r2SCAN with HSE06 band edges run on crystalline V on amorphous Al2O3 with 4.5 O/nm² between them (remark: a learned potential made the glass; doubtful) finished: hole barrier = 4.254 eV
r2SCAN+rVV10 with HSE06 band edges run on P21/c MoO2(10-1) on P-4m2 AlGaAs2(100) [zincblende (110)] (remark: this method failed a lab check: a barrier's change between two metals on one substrate) finished: electron barrier = 1.32 eV, hole barrier = 0.43 eV
r2SCAN+rVV10 run on Pnma CuSbS2(001) on P21/c SrNb2O6(011) finished: work of separation = 0.61 J/m², shortest distance across = 1.97 Å, interface dipole = 1.21 eV
r²SCAN run on largely disordered LaW gate electrode on a-HfO2, with 4.5 interfacial O atoms per nm² (remark: a learned potential made the glass; this method failed its lab check) finished: effective work function = 3.468 eV
r²SCAN run on Ti2Pd3 on GaAs (110) finished: interface energy = 0.35 J/m²
r2SCAN+rVV10 run on Nb (110)/Ta3N5 (110) interface finished: spacing = 1.32 Å
r2SCAN with HSE06's opening run on amorphous SiO2/largely crystalline HfO2 with a mixed oxide layer of 50% In and 50% Li (remark: a learned potential made the glass) finished: calculated slab gap = 4.267 eV
HSE06 run on Ge (110) (Fd-3m) on top of Si3Ge (112) (P-4m2) [diamond structure (110)] (remark: not checked against measurements) finished: valence offset (film less substrate) = 0.57 eV, conduction offset (film less substrate) = 0.44 eV
r2SCAN+rVV10 run on Ru (0001)/B-terminated ReB2 (0001) interface finished: work of separation = 4.15 J/m², work of adhesion (at most twice the metal's surface energy) = 4.15 J/m², contact angle = 74 degrees, spacing = 1.81 Å
r2SCAN+rVV10 with HSE06 band edges run on GeS (100) (Pnma) on top of SnS2 (0001) (P-3m1) finished: valence offset (film less substrate) = 1.93 eV, conduction offset (film less substrate) = 1.33 eV
r2SCAN+rVV10 run on Sb (0001) (R-3m)/CdSe (0001)A (P6_3mc) finished: shortest distance across = 3.05 Å, interface dipole = -0.56 eV
HSE06 run on substitutional Be on the Al, Ga or In site at the In0.5Al0.5P/In0.5Ga0.5P(001) heterointerface, impurity sheet density 1.55×10¹⁴ cm⁻² finished: energy relative to the main interface site (in place of Ga, in the interior of In0.5Ga0.5P) = -0.03 eV, energy relative to the main interface site (in place of Ga, in the fourth atomic layer of In0.5Ga0.5P) = 0.00 eV, energy relative to the main interface site (in place of Ga, in the second atomic layer of In0.5Ga0.5P) = 0.03 eV, energy relative to the main interface site (in place of Al, in the interior of In0.5Al0.5P) = 0.18 eV
r²SCAN run on N in place of Si at the interface of C54-TiSi2(010) on Si(001), 1.35×10¹⁴ per cm² (remark: another sort of site lies lower; a nearly equal site gives another shift; the contact is strongly strained; an idealized interface; this method failed its lab check) finished: segregation energy (from the interior of Si) = -2.18 eV, segregation energy (from the interior of C54-TiSi2) = -2.51 eV, partition energy (inside C54-TiSi2 less inside Si) = 0.33 eV
r2SCAN+rVV10 run on P63/mmc NiAs(10-10) on F-43m AlAs(110) finished: shortest distance across = 2.41 Å, interface dipole = 0.26 eV
r2SCAN+rVV10 with HSE06 band edges run on TiTe2 contact to single-layer SnSe2 (remark: this method failed a lab check: a barrier's change between two contacts, against spectra) finished: electron barrier = 0.241 eV, hole barrier = 1.194 eV
r2SCAN+rVV10 run on Nb2Se (100) (C2/m)/TaBO4 (110) (I4_1/amd) (remark: this method failed a lab check: work of separation) finished: work of separation = 1.11 J/m²
r2SCAN+rVV10 run on Ag2F (10-10) (P-3m1)/Zr2Si (001) (I4/mcm) finished: work of separation = 3.69 J/m², shortest distance across = 2.15 Å, contact potential = 0.97 eV
r2SCAN+rVV10 with HSE06 band edges run on R-3m BaTiF6(01-12) on R3m GeTe(11-20) finished: valence offset (film less substrate) = -5.57 eV, conduction offset (film less substrate) = 0.36 eV
r2SCAN+rVV10 run on PbTi3O7 (001) (P2_1/m)/HfS2 (0001) (P-3m1) finished: work of separation = 0.37 J/m², shortest distance across = 3.00 Å, interface dipole = 0.72 eV
r2SCAN+rVV10 with HSE06 band edges run on Pt(001) on Ga2O3(100) (β-gallia structure) finished: electron barrier = 1.15 eV [measured: Pt on Ga2O3 (β): Schottky barrier for electrons 1.39 eV (single crystal, (100) face, 298 K, I-V thermionic emission)]
r²SCAN run on Bi substituting for Si at the WSi2(110)/Si(001) interface, impurity sheet density 1.12×10¹⁴ cm⁻² (remark: the reference site may not be converged; an idealized interface; this method failed its lab check) finished: segregation energy (from the interior of Si) = -0.93 eV, segregation energy (from the interior of WSi2) = -3.76 eV, partition energy (inside WSi2 less inside Si) = 2.83 eV
r²SCAN run on Pt on InAlP2 (001) finished: interface energy = -1.53 J/m²
HSE06 run on Zr substituting for Co at the type-B CoSi2(111)/Si(111) interface, impurity sheet density 1.95×10¹⁴ cm⁻² (remark: another sort of site lies lower; the contact is strongly strained; a lone dopant may differ; an idealized interface; the same calculation in r2SCAN failed its lab check) finished: energy relative to the main interface site (in place of Si, in the first atomic layer of CoSi2) = -2.33 eV, energy relative to the main interface site (in place of Co, in the second atomic layer of CoSi2) = 0.00 eV, energy relative to the main interface site (in place of Co, in the interior of CoSi2) = -0.81 eV
r²SCAN run on substitutional La on the Co site at the CoSi2(110)/Si(110) interface, impurity sheet density 1.59×10¹⁴ cm⁻² (remark: another sort of site lies lower; the contact is strongly strained; a lone dopant may differ; an idealized interface; this method failed its lab check) finished: segregation energy (from the interior of CoSi2) = -2.56 eV